Within HSE06 hybrid DFT, a vacant O site with hydrogen introduced, located close to where amorphous Al$_{2}$O$_{3}$ meets the (001) face of bixbyite In$_{2}$O$_{3}$ (at a depth of 4.7 Å from interface 1 in bixbyite In$_{2}$O$_{3}$) (remark: one site in one model; a metastable level; the passivant doesn't stay bonded at the defect; this method missed its lab check) is found to have an ε(+2/+1) − E$_{VBM}$ of bixbyite In$_{2}$O$_{3}$ of 1.49 eV.